r2SCAN+rVV10 predicts that FeGeTe3 [Pca21] has a D_calc of 7.14 g/cc, a decomposition energy ΔEd (compound minus competing phases) of 71 meV atom⁻¹, an E_coh of 3.32 eV per atom and a DOS(EF) of 0.03 per eV per atom.
r2SCAN meta-GGA gives Zn2HfO4 [Pc] a D_calc of 7.74 g/cc, a decomposition energy ΔEd (compound minus competing phases) of 37 meV atom⁻¹ and an E_coh of 5.48 eV per atom.